Task: estimate the DFT-r2SCAN result for monoclinic Rb4Pd2SeS3 in Cm, #8.
Answer: density 4.444 g/cm³, mean nearest-neighbour distance 2.799 Å, cell parameter a 8.313 Å, cell parameter along the b axis 9.925 Å, unit-cell edge length c 7.380 Å and lattice angle β of the conventional cell 116.4 degrees